DFT results

## an extra Y atom in amorphous W39Si23N38, relaxed from the largest voids, mean over sites
RPBE on r²SCAN geometries results
remark: the same calculation in r2SCAN missed its lab check; a learned potential made the glass; an estimate, as the glass settled further at some sites; a lower path may be missing; the glass settled further at some sites; single hops understate the barrier to diffusion
saddle-point solution energy of the lowest-barrier hop vs. bulk Y: 0.32 eV

## an extra Ta atom in amorphous W50Si20N30, relaxed from the largest voids, mean over sites
RPBE on r²SCAN geometries results
remark: the same calculation in r2SCAN missed its lab check; a learned potential made the glass; other atoms move most in some hops; an estimate, as the glass settled further at some sites; a lower path may be missing; some hops don't start from their lowest state; single hops understate the barrier to diffusion
saddle-point solution energy of the lowest-barrier hop vs. bulk Ta: 1.62 eV

## an extra Ge atom in amorphous Ni55W45, relaxed from the largest voids, mean over sites
PBEsol on r²SCAN geometries results
remark: not checked against measurements; a learned potential made the glass; other atoms move most in some hops; some hops end in hardly any well
saddle-point solution energy of the lowest-barrier hop vs. bulk Ge: 1.45 eV

## amorphous Ni55W45 with one added Pd atom, starting positions at the largest voids, after relaxation, mean over sites
PBEsol on r²SCAN geometries results
remark: not checked against measurements; a learned potential made the glass; other atoms move most in some hops
saddle-point solution energy of the lowest-barrier hop vs. bulk Pd: 2.33 eV

## an extra Re atom in amorphous Ru50Ti50, relaxed from the largest voids, mean over sites
r2SCAN meta-GGA results
remark: not checked against measurements; a learned potential made the glass; other atoms move most in some hops
saddle-point solution energy of the lowest-barrier hop vs. bulk Re: 1.97 eV

## an extra Sn atom in amorphous W2C, relaxed from the largest voids, mean over sites
PBEsol on r²SCAN geometries results
remark: the same calculation in r2SCAN missed its lab check; a learned potential made the glass; an estimate, as the glass settled further at some sites; single hops understate the barrier to diffusion
saddle-point solution energy of the lowest-barrier hop vs. bulk Sn: 5.55 eV

## amorphous Ru46W28N26 with one added Pt atom, starting positions at the largest voids, after relaxation, mean over sites
RPBE on r²SCAN geometries results
remark: the same calculation in r2SCAN missed its lab check; a learned potential made the glass; an estimate, as the glass settled further at some sites; single hops understate the barrier to diffusion
saddle-point solution energy of the lowest-barrier hop vs. bulk Pt: 1.70 eV

## amorphous MoN with one added Pt atom, starting positions at the largest voids, after relaxation, mean over sites
RPBE on r²SCAN geometries results
remark: the same calculation in r2SCAN missed its lab check; a learned potential made the glass; an estimate, as the glass settled further at some sites; other atoms move most in some hops; single hops understate the barrier to diffusion
saddle-point solution energy of the lowest-barrier hop vs. bulk Pt: 2.39 eV

## amorphous Ru72B28 with one added P atom, starting positions at the largest voids, after relaxation, mean over sites
RPBE on r²SCAN geometries results
remark: not checked against measurements; a learned potential made the glass; some hops end in hardly any well
saddle-point solution energy of the lowest-barrier hop vs. bulk P: 0.64 eV

## amorphous NbN with one added Na atom, starting positions at the largest voids, after relaxation, mean over sites
RPBE on r²SCAN geometries results
remark: the same calculation in r2SCAN missed its lab check; a learned potential made the glass; an estimate, as the glass settled further at some sites; the glass settled further at some sites; single hops understate the barrier to diffusion
saddle-point solution energy of the lowest-barrier hop vs. bulk Na: 2.86 eV